First-principles data

| formula | symmetry | system | theory | remark | result |
|---|---|---|---|---|---|
| disilicon dinitride oxide (Si2N2O) | Cmc21, no. 36 | boron–oxygen complex (BSi–ON), charge -1, spin 1/2, about C1 symmetry, nucleus: N with 1 B at 1.54 Å and 2 Si at 1.70 to 1.71 Å, 1.54 Å from the atom with the most spin | PBEsol on HSE06 geometries | this charge is never the stable one | ¹⁴N isotropic hyperfine coupling constant 13.0 MHz; dipolar hyperfine coupling T of ¹⁴N (A∥ = A_iso + 2T) 2.37 MHz; ¹⁴N nuclear quadrupole coupling constant -1.90 MHz; site spin magnetisation (Voronoi-cell integration) 0.062 electrons |
| a regular Si-Si bond near the interface of SiO2 on Si0.75Ge0.25(001) strained to Si | - | 1.5 Å into the Si0.75Ge0.25 from interface 1, total charge 0, reaction: Si-Si + H2 → Si-H + H-Si | HSE06 + transition-state theory with a kT/h prefactor | one path at one site in one model; not checked against measurements | log10 of the ZPE-corrected forward rate constant in s⁻¹ at 125 °C 0.0; log10 of the ZPE-corrected forward rate constant in s⁻¹ at 400 °C 5.5; log10 of the backward rate constant in s⁻¹, including ZPE correction, at 125 °C -3.1; log10 of the backward rate constant in s⁻¹, including ZPE correction, at 400 °C 3.7 |
| N_O defect near the interface between amorphous HfO2 and the amorphous InGa3Zn2O8 beneath it | - | 0.1 Å into the amorphous InGa3Zn2O8 from interface 1, at a site bonded to 2 Hf + 1 In, Fermi level at the VBM of amorphous InGa3Zn2O8, against N2 molecules and O2 molecules | r2SCAN | one site in one model; includes a wider rearrangement of the stack; not converged with the cell's size; its depth differs with its charge; not checked against measurements | E^f (q = +1) 2.71 eV |
| cubic diamond (carbon) | - | beryllium at a substitutional site (BeC), charge 0, spin 1, about Cs symmetry, nucleus: C with 4 C at 1.50 to 1.55 Å, 1.5 Å from the atom with the most spin, mean of 2 alike, the higher in isotropic coupling's size of 2 such | r²SCAN on HSE06 geometries | in a test radical the isotropic part was over 25% off the all-electron value | ¹³C isotropic hyperfine parameter a_iso -4.42 MHz; axial component b of the carbon-13 hyperfine tensor (A∥ = a + 2b) 1.37 MHz |